Q: What does HSE06-D3(BJ)//r2SCAN+rVV10 give for the reaction Mo(CO)6 → Mo(CO)5* + CO at a full inhibitor layer of butyl(dimethylamino)dimethylsilane (bound by SiMe2(nBu)(NMe2) + H* → SiC6H15* + C2H7N; 2.7 per nm²) on amorphous Al$_2$O$_3$ film surface with an areal OH density of 7.2/nm² (slab cell with a surface area of 1.11 nm²) (remark: not checked against measurements; from a constrained structure, not a true saddle; one patch of a glass that a learned potential made; the slab has a lower form)?
A: The transition-state energy relative to the separated reactants is 5.59 eV and the energy barrier with respect to the adsorbed state is 6.08 eV.

Q: What does HSE06 on r2SCAN+rVV10 geometries give for an unsupported c-ZrO$_2$(111) film (P$\bar{4}$3m, 2 cation layers) (bare surfaces) (remark: not checked against measurements; the film left that phase as it relaxed, and what it became depends on the search; the k-mesh can miss a band edge)?
A: The ionisation energy I (mean of top and bottom faces) is 7.84 eV, the electron affinity averaged over both surfaces is 2.35 eV and the theoretical band gap E$_g$ (counting any surface states) is 5.49 eV.

Task: estimate the PBEsol (partly with r2SCAN force constants) + T-matrix and Boltzmann transport result for a Cr substitutional on Zn ($\mathrm{Cr_{Zn}}$) in zinc indium gallium oxide ZnInGaO$_4$ (R3m, rhombohedral) (ordered approximant, q = +2 defect with 2 unpaired e⁻, 1E20 defects/cc, free-carrier scattering not included) (remark: the same calculation in r2SCAN missed its lab check on dopants that give free carriers; the defect's scattering is probably a little low; leaves out scattering by the defect's spin or reorientation; the real, disordered material conducts heat much less well).
Answer: κ$_L$ (⊥ c, 300 K) 21.5 W/m-K and κ$_L$ ∥ c at 300 K 16.4 W/m-K

Task: estimate the RPBE//r2SCAN+rVV10 result for the reaction Hf* + 4 F* + 3 HCOOH(g) → Hf vacancy + HfF(HCOO)3(g) + 3 HF(g) at a top Hf atom (originally bonded to 5 F and 1 O) on amorphous HfO$_2$ with 6.7×10¹⁴ F atoms/cm² (A = 1.19 nm² per surface cell) (remark: r2SCAN+rVV10 missed its lab check on which materials etch; one patch of a glass that a learned potential made; the surface is metastable, as it has a lower form).
Answer: overall energy of reaction per atom etched 2.70 eV

Q: What does r2SCAN + harmonic transition-state theory give for a near-interface Si dangling bond with three N back-bonds at Si$_3$N$_4$ on both polar faces of GaN (1.0 Å into the amorphous Si3N4 from interface 2, the N face, (000-1), of GaN against Si3N4, total charge 0, reaction: Si-H + HF → Si-F + H2) (remark: one path at one site in one model; only H's modes are counted; no tunnelling; not checked against measurements)?
A: The KIE (k$_H$/k$_D$) of the forward reaction at 125 °C is 2.1, the KIE (k$_H$/k$_D$) of the forward reaction at 400 °C is 1.7, the KIE (k$_H$/k$_D$) of the reverse reaction at 125 °C is 2.1 and the KIE (k$_H$/k$_D$) of the reverse reaction at 400 °C is 2.0.

Task: estimate the r2SCAN+rVV10//rev-vdW-DF2 result for HCO_ads → CO_ads + H_ads on silicon-terminated NiSi$_2$(111) (remark: the same calculation in rev-vdW-DF2 missed its lab check).
Answer: transition-state energy relative to the adsorbed reactant 0.97 eV

Task: estimate the r2SCAN+rVV10 result for a free-standing (001) slab of polar orthorhombic (Pca21) Hf$_{0.5}$Zr$_{0.5}$O$_2$ with 8 cation layers (spontaneous polarization along c, Hf/Zr/Hf/Zr plane sequence, 2 H$_2$O/26 Å² adsorbed on each face, 1 H⁺/26 Å² shifted from the + face to the − face) (remark: not checked against measurements).
Answer: layer-averaged cation Bader charge (cation layer 7, numbered from the positive face of the polarisation) 2.67 e and layer-averaged cation Bader charge (cation layer 8, numbered from the positive face of the polarisation) 2.68 e

Task: estimate the r2SCAN+rVV10 result for a pseudomorphic molybdenum film two atomic layers thick on (110)-oriented tantalum (remark: the added element's arrangement is assumed).
Answer: first moment of the d-projected DOS of top-layer Mo, relative to the Fermi level -0.05 eV

Q: What does r2SCAN+rVV10//rev-vdW-DF2 give for the surface step AlH(CH$_3$)$_2$* + TiF$_4$* → AlH(CH$_3$)$_2$F* + TiF$_3$* on the aluminum-terminated (110) face of Al$_3$Ti (remark: the same calculation in rev-vdW-DF2 missed its lab check)?
A: The activation energy E$_a$ (reference: reactants adsorbed separately) is 1.07 eV.

Task: estimate the B2GP-PLYP-D3(BJ)//ωB97X-D3(BJ) result for the gas-phase dissociative ionization e⁻ + GeH(NH2)2 → Ge(NH2)2⁺ + H + 2 e⁻ (remark: not checked against measurements).
Answer: reaction threshold energy from thermochemistry at 0 K 9.76 eV

Task: estimate the r2SCAN on r2SCAN+rVV10 geometries result for one CO2 molecule in organosilicate glass (SiCOH) with 25% of the bridging O atoms replaced by CH$_2$ (Si$_{32}$C$_{16}$O$_{48}$H$_{32}$ supercell) (at the diffusion bottleneck of one model cell, within a ring of 8 silicon, 2 carbon and 6 oxygen atoms, centred 1.58 Å from the nearest atom of the undistorted glass, with a closest contact of 2.32 Å between O and H) (remark: not checked against measurements; the glass is a bond-switching model).
Answer: activation energy for permeation, from the gas phase to the top of the easiest path through the glass 0.68 eV and diffusion barrier (highest point on the lowest-barrier path through the glass, relative to the lowest-energy site) 0.84 eV

Q: What does r2SCAN give for an O vacancy holding one H in amorphous In-Si oxide (In:Si = 5:1) (charge -1, with H bonded to Si at 1.51 Å, In at 2.26 Å, and 2.45 Å from the nearest O) (remark: a learned potential made the glass; this method's wavenumbers just missed their lab check)?
A: The highest-frequency H vibrational mode (harmonic) is 1992 1/cm and the Bader charge of the hydrogen atom is -0.73 e.

Q: What does r2SCAN+rVV10 give for the reaction GeH4(g) + H* → GeH3* + H2(g) (exchange with a surface group; the two bonds swap partners) at a surface Si atom on Si(001)-(2×1):H at an in-plane strain of +3.0% (lateral cell area of 2.51 nm²)?
A: The R(Ge-Si) in the transition-state geometry, new bond is 3.93 angstrom, the TS distance between the two H atoms that become bonded is 0.79 angstrom, the transition-state interatomic distance of the Ge–H bond broken in the reaction is 2.25 angstrom, the transition-state interatomic distance of the Si–H bond broken in the reaction is 2.48 angstrom and the lower-bound estimate of the transition structure's imaginary frequency is 292 1/cm.

Task: estimate the ωB97M-V//ωB97X-D3(BJ) result for the gas-phase ion-pair formation e⁻ + GeCl4(py) → GeCl3(py)⁺ + Cl⁻ + e⁻ (py: pyridine) (remark: not checked against measurements).
Answer: reaction threshold energy from thermochemistry at 0 K 5.53 eV

Q: What does transition-state theory on RPBE with r2SCAN+rVV10's prefactor give for a single Ru adatom on two layers of pseudomorphic Zn on Cu(111) (remark: not checked against measurements; the adatom is metastable, as it's lower once it enters or rearranges the surface; functionals disagree on its spin; the added element's arrangement is assumed)?
A: The jump rate per path along the easiest diffusion direction at 25 °C is 0.0088 s⁻¹, the jump rate per path along the easiest diffusion direction at 100 °C is 7.9 s⁻¹, the jump rate per path along the easiest diffusion direction at 250 °C is 19000 s⁻¹ and the jump rate per path along the easiest diffusion direction at 400 °C is 1.4e+06 s⁻¹.

Task: estimate the DD-r2SCAN result for the H interstitial neighboring the H interstitial ($\mathrm{H_{i}}$–$\mathrm{H_{i}}$) in cubic Sc$_2$O$_3$ (Ia$\bar{3}$, cubic) (lowest-energy configuration for each charge state) (remark: not checked against measurements).
Answer: lowest principal elastic dipole moment at charge 0 (positive sign: defect expands the lattice) 3.2 eV, intermediate eigenvalue of the elastic dipole tensor in charge state 0 (positive for lattice expansion) 5.3 eV and maximum eigenvalue of the elastic dipole tensor P$_{ij}$ for q = 0 (positive = expansive) 6.3 eV